non-polar orthorhombic (Pbcn) HfO2 with Ce on 6.25% of the cation sites, clamped to the polar phase's (001) plane at 0% biaxial strain, in its own lowest orientation, one quasi-random Hf30Ce2O64 cell
functional: HSE06 on r2SCAN+rVV10 geometries
remark: not checked against measurements
ΔE relative to the polar Pca2_1 film: 10.2 meV per formula unit

strontium-doped HfO₂ in the polar Pca2_1 phase, Sr on 3.12% of cation sites with compensating V_O on 1.56% of O sites, clamped to the polar phase's (111) plane at +3% biaxial strain, in its own lowest orientation, one quasi-random Hf31SrO63 cell
functional: r2SCAN
remark: not checked against measurements
ΔE relative to the polar Pca2_1 film: 0.0 meV per formula unit

Ca-doped monoclinic HfO₂ (P21/c) with Ca on 3.12% of cation sites and charge-compensating vacancies on 1.56% of O sites, clamped to the polar phase's (111) plane at +2% biaxial strain, in its own lowest orientation, one quasi-random Hf31CaO63 cell
functional: PBEsol
remark: not checked against measurements
ΔE relative to the polar Pca2_1 film: -16.0 meV per formula unit

tetragonal (P42/nmc) HfO2 with Mg on 3.12% of the cation sites and compensating vacancies on 1.56% of the O sites, clamped to the polar phase's (111) plane at -1% biaxial strain, in its own lowest orientation, one quasi-random Hf31MgO63 cell
functional: r2SCAN
remark: the same calculation in r2SCAN+rVV10 missed its lab check; the tetragonal cell is distorted, and is tetragonal only on average
ΔE relative to the polar Pca2_1 film: 51.4 meV per formula unit

Hf₀.₅Zr₀.₅O₂:Ti (Pca2₁, Ti on 6.25% of cation sites), clamped to the polar phase's (111) plane at -2% biaxial strain, in its own lowest orientation, one quasi-random Hf15Zr15Ti2O64 cell
functional: PBEsol
remark: not checked against measurements
ΔE relative to the polar Pca2_1 film: -0.4 meV per formula unit

polar orthorhombic (Pca21) Hf0.5Zr0.5O2 with Y on 6.25% of the cation sites and compensating vacancies on 1.56% of the O sites, clamped to the polar phase's (001) plane at -3% biaxial strain, in its own lowest orientation, one quasi-random Hf15Zr15Y2O63 cell
functional: r2SCAN+rVV10
remark: not checked against measurements
ΔE relative to the polar Pca2_1 film: -62.5 meV per formula unit

P21/c Hf₀.₅Zr₀.₅O₂ with 6.25% of the cations replaced by Si, clamped to the polar phase's (111) plane at -2% biaxial strain, in its own lowest orientation, one quasi-random Hf15Zr15Si2O64 cell
functional: r2SCAN+rVV10
remark: not checked against measurements; the monoclinic phase is strongly distorted
ΔE relative to the polar Pca2_1 film: -25.0 meV per formula unit

aluminum-doped Hf₀.₅Zr₀.₅O₂ in the polar Pca2_1 phase, Al on 6.25% of cation sites with compensating V_O on 1.56% of O sites, clamped to the polar phase's (001) plane at +2% biaxial strain, in its own lowest orientation, one quasi-random Hf15Zr15Al2O63 cell
functional: HSE06 on r2SCAN+rVV10 geometries
remark: not checked against measurements
ΔE relative to the polar Pca2_1 film: -11.9 meV per formula unit

P21/c Hf₀.₅Zr₀.₅O₂ with 6.25% of the cations replaced by Ce, clamped to the polar phase's (111) plane at +1% biaxial strain, in its own lowest orientation, one quasi-random Hf15Zr15Ce2O64 cell
functional: r2SCAN+rVV10
remark: not checked against measurements
ΔE relative to the polar Pca2_1 film: 30.2 meV per formula unit

barium-doped HfO₂ in the polar Pca2_1 phase, Ba on 3.12% of cation sites with compensating V_O on 1.56% of O sites, clamped to the polar phase's (111) plane at -1% biaxial strain, in its own lowest orientation, one quasi-random Hf31BaO63 cell
functional: PBEsol
remark: not checked against measurements
ΔE relative to the polar Pca2_1 film: 0.0 meV per formula unit

antipolar orthorhombic (Pbca) HfO2, clamped to the polar phase's (101) plane at 0% biaxial strain, in its own lowest orientation
functional: r2SCAN+rVV10
remark: not checked against measurements
ΔE relative to the polar Pca2_1 film: -18.6 meV per formula unit

tetragonal (P42/nmc) Hf0.5Zr0.5O2 with Ga on 6.25% of the cation sites and compensating vacancies on 1.56% of the O sites, clamped to the polar phase's (111) plane at 0% biaxial strain, in its own lowest orientation, one quasi-random Hf15Zr15Ga2O63 cell
functional: HSE06 on r2SCAN+rVV10 geometries
remark: the same calculation in r2SCAN+rVV10 missed its lab check; the tetragonal cell is distorted, and is tetragonal only on average
ΔE relative to the polar Pca2_1 film: 15.6 meV per formula unit

polar orthorhombic (Pca21) ZrO2 with Ba on 3.12% of the cation sites and compensating vacancies on 1.56% of the O sites, clamped to the polar phase's (001) plane at -1% biaxial strain, in its own lowest orientation, one quasi-random Zr31BaO63 cell
functional: PBEsol
remark: not checked against measurements
ΔE relative to the polar Pca2_1 film: 0.0 meV per formula unit

gadolinium-doped ZrO₂ in the polar Pca2_1 phase, Gd on 6.25% of cation sites with compensating V_O on 1.56% of O sites, clamped to the polar phase's (001) plane at 0% biaxial strain, in its own lowest orientation, one quasi-random Zr30Gd2O63 cell
functional: r2SCAN
remark: not checked against measurements
ΔE relative to the polar Pca2_1 film: 0.0 meV per formula unit

Ti-doped t-HfO₂ (P42/nmc, 6.25% Ti on cation sites), clamped to the polar phase's (111) plane at +1% biaxial strain, in its own lowest orientation, one quasi-random Hf30Ti2O64 cell
functional: r2SCAN+rVV10
remark: this method missed its lab check; the tetragonal cell is distorted, and is tetragonal only on average
ΔE relative to the polar Pca2_1 film: 55.0 meV per formula unit

scandium-doped ZrO₂, antipolar orthorhombic phase (Pbca), 6.25% of cation sites doped, 1.56% of oxygen sites vacant as compensation, clamped to the polar phase's (111) plane at +3% biaxial strain, in its own lowest orientation, one quasi-random Zr30Sc2O63 cell
functional: r2SCAN+rVV10
remark: not checked against measurements; the polar phase is strongly distorted
ΔE relative to the polar Pca2_1 film: 6.7 meV per formula unit

Ca-doped tetragonal (P42/nmc) ZrO₂ with Ca on 3.12% of cation sites and compensating vacancies on 1.56% of O sites, clamped to the polar phase's (001) plane at -3% biaxial strain, in its own lowest orientation, one quasi-random Zr31CaO63 cell
functional: HSE06 on r2SCAN+rVV10 geometries
remark: the same calculation in r2SCAN+rVV10 missed its lab check
ΔE relative to the polar Pca2_1 film: -14.0 meV per formula unit

Y-doped monoclinic ZrO₂ (P21/c) with Y on 6.25% of cation sites and charge-compensating vacancies on 1.56% of O sites, clamped to the polar phase's (001) plane at 0% biaxial strain, in its own lowest orientation, one quasi-random Zr30Y2O63 cell
functional: LDA
remark: not checked against measurements
ΔE relative to the polar Pca2_1 film: -22.4 meV per formula unit

La-doped monoclinic Hf₀.₅Zr₀.₅O₂ (P21/c) with La on 6.25% of cation sites and charge-compensating vacancies on 1.56% of O sites, clamped to the polar phase's (111) plane at -3% biaxial strain, in its own lowest orientation, one quasi-random Hf15Zr15La2O63 cell
functional: HSE06 on r2SCAN+rVV10 geometries
remark: not checked against measurements
ΔE relative to the polar Pca2_1 film: 16.6 meV per formula unit

tetragonal HfO₂ in P42/nmc with non-compensating O vacancies at 3.12% of the O sites, clamped to the polar phase's (111) plane at -2% biaxial strain, in its own lowest orientation, Hf32O62 cell
functional: r2SCAN
remark: the same calculation in r2SCAN+rVV10 missed its lab check; the tetragonal cell is distorted, and is tetragonal only on average
ΔE relative to the polar Pca2_1 film: 28.8 meV per formula unit

Mg-doped tetragonal (P42/nmc) ZrO₂ with Mg on 3.12% of cation sites and compensating vacancies on 1.56% of O sites, clamped to the polar phase's (111) plane at +3% biaxial strain, in its own lowest orientation, one quasi-random Zr31MgO63 cell
functional: LDA
remark: the same calculation in r2SCAN+rVV10 missed its lab check; the polar phase is strongly distorted; the tetragonal cell is distorted, and is tetragonal only on average
ΔE relative to the polar Pca2_1 film: -15.2 meV per formula unit

ZrO₂:Ti (Pca2₁, Ti on 6.25% of cation sites), clamped to the polar phase's (111) plane at -1% biaxial strain, in its own lowest orientation, one quasi-random Zr30Ti2O64 cell
functional: LDA
remark: not checked against measurements
ΔE relative to the polar Pca2_1 film: 0.0 meV per formula unit

monoclinic (P21/c) Hf0.5Zr0.5O2 with uncompensated vacancies on 1.56% of the O sites, clamped to the polar phase's (001) plane at -2% biaxial strain, in its own lowest orientation, one quasi-random Hf16Zr16O63 cell
functional: PBEsol
remark: not checked against measurements
ΔE relative to the polar Pca2_1 film: -40.4 meV per formula unit

Gd-doped monoclinic Hf₀.₅Zr₀.₅O₂ (P21/c) with Gd on 6.25% of cation sites and charge-compensating vacancies on 1.56% of O sites, clamped to the polar phase's (001) plane at 0% biaxial strain, in its own lowest orientation, one quasi-random Hf15Zr15Gd2O63 cell
functional: r2SCAN
remark: not checked against measurements
ΔE relative to the polar Pca2_1 film: -31.8 meV per formula unit